Calculated properties

| Formula | Space group | Case | Theory | Surface energy [J m⁻²] |
|---|---|---|---|---|
| (100) Au5Ag2 surface | C2/c | 12.8 Å film | r2SCAN | 1.1 |